[PBEsol] Ba₂PdGa₂ (C2/m, #12), (010) surface plane, 8.6 Å thick: density of states within about 0.2 eV of the Fermi energy = 0.876 states/eV per atom
[WC] Hf₂TiGeO₈ (P2/m, #10), neutral vacant O site (Va_O) (next to 1 Ge and 2 Hf), 24-site supercell, all Δμ = 0 relative to the elemental phases (remark: doubtful: it includes the strain energy of another functional's geometry): E_f = 5.1 eV